Simulation summary

ωB97X-D3(BJ) gives gaseous ICl3 (name: iodine trichloride) a charge on the I atom from Hirshfeld population analysis (HPA) of 0.52 e, a least positive chlorine partial atomic charge (Hirshfeld) of -0.25 e and a most positive Hirshfeld charge on a single Cl atom of -0.02 e.